Calculated properties

Q: What does rev-vdW-DF2//r2SCAN+rVV10 give for the reaction Zn(CH3)2(g) → ZnCH3* + CH3* (dissociative adsorption; ZnCH3 goes to the As atom and CH3 to the In atom) at a threefold atom at the trench's edge and the dimer atom that it bears (bare In and bare As) on InAs(001)-β2(2×4), clean (2.96 nm² surface cell) (remark: not checked against measurements)?
A: The reactant adsorption energy (negative if bound) is -0.56 eV and the energy change on going from the separated reactants to the product is -0.75 eV.

Task: estimate the PBEsol ΔSCF on r2SCAN+rVV10 geometries result for a Cl atom (bonded to P) of intact adsorbed PCl3 on bare Pnma-NiSi(010) (shortest cell edge along b) (θ = 0.89 nm⁻²) (remark: not checked against measurements; the thin slab distorts; the surface is metastable, as it has a lower form; at best metastable, as a reacted form is lower).
Answer: ΔBE(Cl 2p3/2) vs. Cl bonded to P in PCl3(g) (adsorbate-free surface work function Φ added) -2.97 eV

Q: What does rev-vdW-DF2 give for an ordered monolayer of the alcohol C8H18O (R-OH → RO* + H*, R = octyl, H* on a surface anion) on β-Ga2O3, clean (010) surface (areal density 1.46 nm⁻², 1-molecule supercell) (remark: this kind of calculation missed its lab check; includes a rearrangement of the surface)?
A: The adlayer thickness from the outermost atom of the uncoated surface to that of the adsorbates, disregarding hydrogen is 3.8 Å.

Task: estimate the rev-vdW-DF2 result for AlH(CH3) adsorbed on Al/Ir-terminated IrAl(110) precovered with 15.6 Ir per nm² (1.02 nm² cell) (remark: this method missed its lab check on clean surfaces; a bond is so stretched that an adsorbate may be little more than its pieces; an adsorbed state may be short-lived).
Answer: formation energy relative to Al(s) and CH4(g) -2.32 eV and ΔE_ads relative to the clean surface (positive = weaker adsorption) -0.49 eV